At the r²SCAN level, a P atom occupying a S lattice site (next to 2 Hg and 4 Mg) in Mg3HgS4 [Cmmm] (site fraction 1/16) shows a substitution energy of 2.54 eV.
According to r2SCAN+SOC, N substituting for C in Hf4C2SbTe [P-6m2] (1 in 8) has a substitution energy of -0.88 eV.
According to r2SCAN+SOC, a Cd atom occupying a Pd lattice site in B2 ScPd (site fraction 1/16) has a substitution energy of 1.38 eV.
According to vdW-DF-cx, a Cr atom occupying an Al lattice site in zinc-blende AlN (site fraction 1/27) (remark: doubtful: it includes the strain energy of another functional's geometry) has a substitution energy of 3.51 eV.